Computed values

With HSE06//r²SCAN+rVV10, we obtain for the removal of one surface atom as GeBr3(g) on Ge(100) slab with Br surface coverage of 9.4 atoms per square nanometre, built from the bare p(2×2) surface with buckled dimers (surface area of 1.28 nm² per cell) (remark: not checked against measurements; a rebuilt layer, which a real surface needn't reach; an upper bound) an energy cost of removal at the easiest site found, with any ligands abstracted from the surface of 1.25 eV. Calculations on the F_O defect in a-In-Ga-O (In/Ga = 1/2) (charge +1, as a fluoride ion, with F bonded to Ga at 1.90 Å, Ga at 2.11 Å, In at 2.38 Å) with r2SCAN meta-GGA (remark: a learned potential made the glass) yield a highest harmonic vibrational frequency of the defect atoms (host fixed) of 423 cm^-1 and a q$_{Bader}$ of that F of -0.79 e. Calculations on adsorbed CH$_3$OH on N/Ti-terminated TiN(100) with r²SCAN+rVV10//rev-vdW-DF2 (remark: the same calculation in rev-vdW-DF2 missed its lab check on binding energies) yield a Gibbs adsorption energy within the harmonic approximation at 200 °C and 10 Pa of 0.37 eV, a Gibbs adsorption energy within the harmonic approximation at 300 °C and 10 Pa of 0.60 eV and a Gibbs adsorption energy within the harmonic approximation at 400 °C and 10 Pa of 0.84 eV. With ωB97M-V//ωB97X-D3(BJ), we obtain for the gas-phase DEA reaction PtI$_3$ + e⁻ → PtI$_2$ + I⁻ (remark: not checked against measurements) a thermochemical threshold at 0 K of -1.75 eV.